First-principles data

Within r2SCAN, Au_Ti at the unstable stacking fault along the 1/3[-12-10] slip path on (10-10) in Ti in P6<sub>3</sub>/mmc, No. 194 (remark: this method probably overstates the magnetism) is found to have a magnetic moment of Au at the site nearest the fault plane of 0.03 Bohr magnetons and a magnetic moment of the gold atom at a site remote from the fault plane of 0.00 Bohr magnetons.